First-principles data

C4Br6 (C2/m) | r2SCAN+D3(BJ) | density: 2.798 g/cc | average distance from each atom to its closest neighbor: 1.702 angstrom | a: 9.213 angstrom | unit-cell parameter b: 12.13 angstrom | cell parameter along the c axis: 5.998 angstrom | β (conventional cell): 111.0 degrees
Ru5Al6 (Immm, No. 71) | r2SCAN meta-GGA | density: 7.071 g/cc | average distance from each atom to its closest neighbor: 2.546 angstrom | a: 4.177 angstrom | unit-cell parameter b: 6.016 angstrom | cell parameter along the c axis: 12.47 angstrom | average distance from the Ru site to the atoms in its nearest-neighbour shell: 2.724 angstrom
PbZnSe2 (I-42d, No. 122) | DFT (PBEsol) | density: 6.997 g/cc | average distance from each atom to its closest neighbor: 2.574 angstrom | a: 7.025 angstrom | cell parameter along the c axis: 8.281 angstrom | average of the 4 shortest interatomic distances from the Pb site: 2.980 angstrom
Pb4MgS5 (I4, No. 79) | HSE06 hybrid DFT | density: 6.703 g/cc | average distance from each atom to its closest neighbor: 2.691 angstrom | a: 9.207 angstrom | cell parameter along the c axis: 5.924 angstrom | average of the 5 shortest interatomic distances from the Mg site: 2.624 angstrom
LuAsO4 (I41/a) | HSE06 hybrid DFT | density: 7.665 g/cc | average distance from each atom to its closest neighbor: 1.800 angstrom | a: 4.955 angstrom | cell parameter along the c axis: 11.08 angstrom | average of the 4 shortest interatomic distances from the As site: 1.701 angstrom
Al3SiCP2N (P1) | HSE06 hybrid DFT | density: 2.779 g/cc | average distance from each atom to its closest neighbor: 2.015 angstrom | a: 6.648 angstrom | unit-cell parameter b: 6.707 angstrom | cell parameter along the c axis: 6.891 angstrom
CrPt9Ag2 (P4/mmm, No. 123), AFM, alternating (110) planes | DFT (PBEsol) | density: 18.68 g/cc | average distance from each atom to its closest neighbor: 2.733 angstrom
ZrSnSe2Te2 (P2/m, No. 10) | rVV10 | density: 5.706 g/cc | average distance from each atom to its closest neighbor: 2.842 angstrom | a: 6.362 angstrom | unit-cell parameter b: 3.900 angstrom | cell parameter along the c axis: 7.317 angstrom | β (conventional cell): 92.49 degrees
Co5Cu2Ti7 (P4/mmm) | DFT (PBEsol) | density: 6.917 g/cc | average distance from each atom to its closest neighbor: 2.550 angstrom | a: 2.954 angstrom | cell parameter along the c axis: 20.82 angstrom | average distance from the Ti site to the atoms in its nearest-neighbour shell: 2.664 angstrom
Ba3V2O7 (I4/mmm, No. 139) | r2SCAN meta-GGA | density: 6.280 g/cc | average distance from each atom to its closest neighbor: 2.152 angstrom | a: 3.963 angstrom | cell parameter along the c axis: 21.07 angstrom | average distance from the Ba site to the atoms in its nearest-neighbour shell: 2.781 angstrom
AuNiF6 (P3, No. 143) | r2SCAN meta-GGA | density: 6.118 g/cc | average distance from each atom to its closest neighbor: 1.945 angstrom | a: 4.993 angstrom | cell parameter along the c axis: 13.94 angstrom
As (arsenic) (Pm-3m, No. 221) | r2SCAN+D3(BJ) | density: 6.433 g/cc | average distance from each atom to its closest neighbor: 2.684 angstrom | a: 2.684 angstrom | average distance from the As site to the atoms in its nearest-neighbour shell: 2.684 angstrom; vs expt.: As (metallic, trigonal, R-3m): density 5.727 g/cm³
Zr3Pt2Si4 (C2/m, No. 12) | r2SCAN meta-GGA | density: 8.555 g/cc | average distance from each atom to its closest neighbor: 2.499 angstrom | a: 9.939 angstrom | unit-cell parameter b: 4.045 angstrom | cell parameter along the c axis: 7.960 angstrom | β (conventional cell): 109.7 degrees
IrNi7 (Fm-3m), +3% uniaxial strain along [001] | DFT (PBEsol) | density: 11.35 g/cc | average distance from each atom to its closest neighbor: 2.465 angstrom | smallest first-neighbour distance of iridium: 2.465 angstrom | d_max from Ir to its first coordination shell: 2.516 angstrom | mean ε_trans: -1.043 %
FeCo2Rh (Pnma, No. 62) | DFT (PBEsol) | density: 9.995 g/cc | average distance from each atom to its closest neighbor: 2.477 angstrom | a: 4.441 angstrom | unit-cell parameter b: 4.107 angstrom | cell parameter along the c axis: 10.08 angstrom | d_min(Rh–any atom): 2.499 angstrom
MnCo3Pd2Ni2 (P-4m2, No. 115) | DFT (PBEsol) | density: 9.824 g/cc | average distance from each atom to its closest neighbor: 2.519 angstrom | a: 3.634 angstrom | cell parameter along the c axis: 7.194 angstrom | average of the 12 shortest interatomic distances from the Pd site: 2.561 angstrom